Calculations on a boron atom occupying an aluminum lattice site paired with a hydrogen interstitial in wurtzite AlN (charge -1, Cs symmetry, local vibrational mode: the 5th highest of 5, mostly of atoms other than the defect's H and B, in a phonon gap) with r2SCAN meta-GGA yield a kinetic energy distribution (KED) fraction for the most strongly contributing of 3 N atoms located 1.64 Å from the defect B of 0.10, a fraction of the mode's kinetic energy localized on the defect's B atom of 0.09, a kinetic energy distribution (KED) fraction for the 2nd most contributing of 3 N atoms located 1.64 Å from the defect B of 0.07, a modal KE fraction (nearby Al, higher value of 2) of 0.06, a modal KE fraction (nearby Al, lower value of 2) of 0.06 and a proportion of the vibrational mode's kinetic energy carried by an N neighbour 1.64 Å away from the B of the defect (3rd greatest share of 3 such neighbours) of 0.04. With B2GP-PLYP-D3(BJ)//ωB97X-D3(BJ), we obtain for the electron-induced cleavage of a free Sn(OH)$_2$ molecule into neutral Sn(OH), the OH⁺ fragment ion and 2 outgoing electrons (remark: not checked against measurements) a 0 K thermochemical threshold energy of 17.03 eV.